Simulation summary

Compound & Space group & System & Functional & Remark & Surface formation energy [J/m^2] \\
\hline
Ti$_6$Al$_2$C(111) surface & Fm-3m & 18.9 Å thick layer & DFT (LDA) & doubtful: it includes the strain energy of another functional's geometry & 2.20 \\
IrIn & C2/m & (100) surface, 17.4 Å film & DFT-PBEsol & doubtful: the cells may differ in a second way, such as a distortion that only some of them made, so their differences needn't come from the stated change & 1.98 \\
MgIn$_2$(10-10) surface & P-62m & 14.5 Å thick layer & SG4 & doubtful: it includes the strain energy of another functional's geometry & 0.67 \\
FeCo$_2$Pt(100) surface & I-4m2 & 3.6 Å thick layer & HISS & doubtful: it includes the strain energy of another functional's geometry & 1.57 \\
La2RhAl4Ge2 & I4/mmm & (100) surface, 8.5 Å film & DFT-HSE06 & doubtful: it includes the strain energy of another functional's geometry & 1.25 \\
ZrNbO4 & C2/m & (001) surface, 19.2 Å film & DFT (LDA) & doubtful: it includes the strain energy of another functional's geometry & 0.84 \\
Ga3AlP3Sb & R3m & (11-20) surface, 6.0 Å film & PBEsol+D3(BJ) & doubtful: it includes the strain energy of another functional's geometry & 1.04 \\
PtAg3 & C2/m & (010) surface, 7.1 Å film & DFT-HSE06 & doubtful: it includes the strain energy of another functional's geometry & 1.08 \\
Zr$_3$CoGe$_2$(100) surface & Pnma & 10.6 Å thick layer & PET-OMat-S (machine-learned potential) & - & 1.50 \\
Cd$_2$HgSSe$_2$(100) surface & Cmc2$_1$ & 12.8 Å thick layer & MS1 & doubtful: it includes the strain energy of another functional's geometry & 0.25 \\
ordered GeS$_{0.4}$Se$_{0.2}$Te$_{0.4}$(010) surface & Cm & 4.0 Å thick layer & DFT-PBEsol & - & 0.24 \\
ordered In$_{0.8}$Ga$_{0.2}$P(100) surface & I-4 & 18.3 Å thick layer & DFT-HSE06 & - & 1.04 \\
Rb$_2$N$_3$I(100) surface & P4/mbm & 9.3 Å thick layer & DFT-PBEsol & - & 0.17 \\
Cs$_2$PdH$_2$(001) surface & Pnnm & 8.1 Å thick layer & DFT-PBEsol & - & 0.20 \\
CaBi & P4/mmm & (110) surface, 7.9 Å film & r2SCAN+D3(BJ) & - & 0.66 \\
TiPdZnAl(110) surface & F-43m & 6.5 Å thick layer & PET-OMAD-S (machine-learned potential) & - & 1.52 \\